Calculated properties

Compound, Space group, Case, Functional, Remark, Result, measured
Zr4SiN3, P2/m, -, DFT (PBEsol), -, D(E) averaged from about 0.4 eV below to about 0.4 eV above E_F 0.400 states/eV per atom, -
SnPb3(0001) surface, P6_3/mmc, 14.1 Å film, DFT (PBE), -, D(E) averaged from about 0.2 eV below to about 0.2 eV above E_F 0.731 states/eV per atom, -
VTaNbC3, Imm2, "(010) surface, 8.7 Å film", DFT (PBEsol), -, surface energy γ 1.60 J m-2, -
zinc-blende SiGe, F-43m, "Sn substituting for Ge, 1 in 16", DFT (PBEsol), doubtful: it includes the strain energy of another functional's geometry, ΔE_sub 0.45 eV, -
ordered In0.25Ga0.75P0.25Sb0.75, Cm, -, DFT (PBE), -, D(E) averaged from about 0.4 eV below to about 0.4 eV above E_F 0.068 states/eV per atom, -
Ti3Nb2N5, I4/mmm, "(110) surface, 6.4 Å film", DFT (PBE), doubtful: it includes the strain energy of another functional's geometry, surface energy γ 1.27 J m-2, -
ordered Sc0.25In0.25Al0.5N, I-4, "substitutional Sn impurity at the In site (Sn_In), 1 in 4", DFT-LDA, -, calculated widest gap in the density of states around E_F 2.285 eV; calculated energy of the lowest unoccupied state relative to the highest occupied state 0.000 eV, -
Sc2O3(100) surface, C2/m, 16.9 Å film, r2SCAN meta-GGA, -, surface energy γ 1.19 J m-2, -
Si4Ge3C, R3m, "substitutional Sb impurity at the Si site (Sb_Si) (site 2 of 2), under +3% of biaxial strain in the (111) plane, 1 in 16", DFT (PBEsol), -, D(E) averaged from about 0.4 eV below to about 0.4 eV above E_F 0.150 states/eV per atom, -
CuSnO2, P4mm, "freestanding sheet, 4 layers", revPBE+D3(BJ), doubtful, vacuum work function 5.13 eV, -
SnCa2P2Cl2, Pm, -, PBEsol+D3(BJ), doubtful: it includes the strain energy of another functional's geometry, formation enthalpy -1.25 eV atom⁻¹, -
ordered Cd0.25Hg0.75Se, P-43m, -, PET-OMAD-S+D3(BJ) (machine-learned potential), -, aggregate compressional wave velocity V_P 3.071 km s⁻¹; polycrystalline shear wave velocity 1.289 km s⁻¹; elastic-constant Debye temperature T_D 143.4 K, -
Pd2LaAs2, I4/mmm, -, r2SCAN meta-GGA, -, a 4.337 Å; unit-cell edge length c 10.40 Å, -
GeSi3C3Sn(11-20) surface, P3m1, 5.1 Å film, DFT (PBE), -, average nearest-neighbor distance 1.919 Å; vertical distance between the film's topmost and bottommost nuclei 4.803 Å; minimum interatomic distance 1.598 Å, -
TiO2-II(010) surface, Pbcn, 5.5 Å film, DFT (PBE), -, E_vac − E_VBM 7.37 eV, "TiO2 (anatase, I41/amd): ionisation energy 7.3 eV (valence band maximum relative to vacuum)"
ordered Ge0.875Si0.125(001) surface, C2/m, "8.0 Å film, hydrogen-capped", HSE06@PBE, -, calculated band gap 1.74 eV, -
Au3Co, Pm-3m, -, DFT (PBE), not the ground state, density 16.19 g/cm³; average nearest-neighbor distance 2.867 Å; a 4.055 Å; average nearest-neighbor distance around Au (CN = 12) 2.867 Å; average nearest-neighbor distance around Co (CN = 12) 2.867 Å, -
rhombohedral Sb, R-3m, "substitutional Sn impurity (Sn_Sb), under +1.5% of biaxial strain in the (0001) plane, 1 in 32", DFT (PBEsol), -, D(E) averaged from about 0.4 eV below to about 0.4 eV above E_F 0.292 states/eV per atom, -
In3As2Sb(11-20) surface, P3m1, 4.4 Å film, DFT (PBEsol), -, electron affinity (EA) 3.68 eV, -
NaI, I4/mmm, "substitutional Sr impurity at the Na site (Sr_Na), under -1.2% of biaxial strain in the (001) plane, 1 in 16", PET-OMat-S (machine-learned potential), -, ΔE_sub -0.04 eV, -
CuAgBr2(11-20) surface, R3m, 8.4 Å film, DFT (PBE), -, calculated smallest direct gap 0.995 eV, -
ordered ZnSe0.4Te0.6, Cm, "neutral Te-on-Se antisite (Te_Se) (site 1 of 2), 30-atom cell, from the pure elements", SevenNet-0+D3(BJ) (machine-learned potential), -, E_form 0.52 eV, -
ordered PtGe0.5Si0.5, Pmc2_1, "substitutional As impurity at the Ge site (As_Ge), 1 in 8", DFT (PBEsol), -, D(E) averaged from about 0.4 eV below to about 0.4 eV above E_F 0.272 states/eV per atom, -
Ir6MoTi5, Pm, -, r2SCAN meta-GGA, -, D(E) averaged from about 0.4 eV below to about 0.4 eV above E_F 0.593 states/eV per atom, -